DFT results

Within PBE+D4, ordered In<sub>0.5</sub>Ga<sub>0.5</sub>N (11-20) (P3m1) (d<sub>slab</sub> = 6.7 Å) is found to have an EA of 4.6 eV.

wurtzite HgTe (10-10) (P6<sub>3</sub>mc) (d<sub>slab</sub> = 16.0 Å) was studied in r²SCAN+D4, where its EA equals 4.6 eV. When HgTe (F-43m) is measured, the electron affinity is 5.5 eV.

Si (111) (9.4 Å film with H-terminated surfaces) was studied in GGA-PBE, where its EA equals 3.7 eV.

A (010) film of GaAl<sub>2</sub>P<sub>3</sub> (~12 Å slab cut parallel to {110} of the cubic parent structure, with Sb occupying the outermost P sites) was studied in PBE+D3, where its EA equals 4.1 eV.